First-principles data

DFT-PBEsol predicts that the band of the Si-O stretch of O bonded to Hf and Si (mixed with the Hf-O stretch of O bonded to Hf and Si; motion of the slab's own bonds; one mode per cell) at the reacting site before the step O-H* + O-HfBr3* → (O)2HfBr2* + HBr (earlier: HfBr4 binds at O-H and loses Br as HBr) on amorphous SiO2 slab bearing 4.1 OH per square nanometer of surface (1.5 nm² cell) (remark: such values missed their lab check in r2SCAN+rVV10; one small patch, and a learned potential made the glass) has a harmonic wavenumber of 1052 cm-1.

r2SCAN+rVV10 predicts that a gain peak (mostly the antisymmetric deformation of CH3 bonded to N; the 2nd highest in wavenumber of 3 such) in the infrared difference spectrum (after less before, reacting groups only, field normal to the surface, 20 cm-1 line width) of the step Hf(NMe2)4 → Hf(NMe2)3* + NMe2* on uncovered (0001) face of ruthenium (1.0 nm² cell) (remark: such values missed their lab check in r2SCAN+rVV10; the product may have lower forms) has a harmonic wavenumber of 1447 cm-1.

DFT-PBEsol predicts that the band of the wag of CH2 bonded to two C (mixed with the bend of CH bonded to two C and Ru; the higher in wavenumber of 2 such; one mode per cell) at the reacting site after the step Ru(chd)(CO)3 → Ru(chd)(CO)2* + CO (chd = 1,3-cyclohexadiene) on β-Si3N4(0001) functionalized with NH2 at 6.0/nm² and NH at 6.0/nm² (1.5 nm² cell) (remark: such values missed their lab check in r2SCAN+rVV10; the product may have lower forms) has a harmonic wavenumber of 1271 cm-1.

DFT (r2SCAN) predicts that Ga-site Si neighboring Ga-site Mg in wurtzite gallium nitride (P6_3mc, no. 186) (charge 0, C1 symmetry, local vibrational mode: the 5th highest of 9, mostly of atoms other than the defect's Si, in a phonon gap) (remark: its lab check passed, but had no case like this) has a harmonic wavenumber of 524 cm-1.

DFT-PBEsol gives the band of the wag of NH2 bonded to Al and Hf (mixed with the bend of NH bonded to three Al; one mode per cell) at the reacting site after the step N-H* + N-Hf(NH2)3* → (N)2Hf(NH2)2* + NH3 (earlier: HfCl4 binds at N-H and loses Cl as HCl, then NH3 replaces the grafted group's Cl with NH2, releasing HCl (three times)) on AlN(10-10) fully covered with Al–NH2 and N–H groups (one adsorbate per top-layer Al or N) (0.9 nm² cell) (remark: the product may have lower forms) a harmonic wavenumber of 877 cm-1.

DFT (r2SCAN) predicts that N on P's site next to a vacancy of P in zinc-blende InP (F-43m) (charge +1, C1 symmetry, local vibrational mode: the 3rd highest of 3) (remark: the structure may be metastable in r2SCAN) has a harmonic wavenumber of 396 cm-1, a harmonic wavenumber (64-site cell, one k-point) of 403 cm-1 and a harmonic wavenumber (¹⁵N in place of ¹⁴N at the defect's N) of 383 cm-1.

DFT (r2SCAN) gives the H interstitial neighboring Hf-site Nb in baddeleyite-type hafnium oxide (charge -1, C1 symmetry, local vibrational mode: the 3rd highest of 3) a harmonic wavenumber of 973 cm-1 and a harmonic wavenumber (¹⁸O in place of ¹⁶O at a nearby O) of 968 cm-1.

DFT-PBEsol predicts that the band of the umbrella of CH3 bonded to In and Mo (one mode per cell) at the reacting site after the step InMe3 → InMe2* + Me* on bare Mo(110) (1.1 nm² cell) (remark: such values missed their lab check in r2SCAN+rVV10; the product may have lower forms) has a harmonic wavenumber of 1154 cm-1.